DFT results

HSE06 run on Sc-Zn-Ga compound Sc3ZnGa2 [P4/mmm, #123], neutral Ga vacancy (V_Ga), 24-atom cell finished: density of states within about 0.4 eV of the Fermi level = 0.475 states/eV per atom
optB86b-vdW run on WTiMo2Te8 [P-6m2], I substituting for Te (site 1 of 4), 1 in 24 finished: density of states within about 0.4 eV of the Fermi level = 0.399 states/eV per atom
PBEsol run on MgCd3SSe3 [Pm, #6], In at the Cd position (In_Cd) (site 1 of 3), 16.7% In finished: calculated widest gap near the Fermi level = 0.845 eV, calculated gap between filled and empty levels = 0.000 eV
PBEsol run on yttrium scandium indium nitride YScInN3 [P4/nmm, #129], neutral Y vacancy (V_Y), 48-atom cell, from the pure elements finished: formation energy = 8.9 eV
HSE06 run on IrPTe(001) surface [P213, #198], 9.0 Å film finished: calculated band gap = 0.7 eV
r2SCAN+rVV10 run on hafnium zirconium titanium selenide Hf2ZrTiSe8 [C2/m, #12], In at the Hf position (In_Hf), 1 in 8 (remark: doubtful: it includes the strain energy of another functional's geometry) finished: substitution energy = 3.6 eV
PET-OMat-S (machine-learned potential) run on magnesium zinc selenide MgZn2Se3 [I-4m2, #119] finished: elastic constant C44 = 30.06 GPa, Poisson's ratio (Hill average) = 0.307, longitudinal speed of sound in a polycrystal = 4.327 km/s, transverse speed of sound in a polycrystal = 2.283 km/s, elastic Debye temperature = 260.9 K
HSEsol run on Hf-In-Al compound Hf6InAl [P4/mmm, #123], neutral Al on the Hf site (Al_Hf) (next to 4 Al and 8 Hf), 32-atom cell finished: density of states within about 0.4 eV of the Fermi level = 0.667 states/eV per atom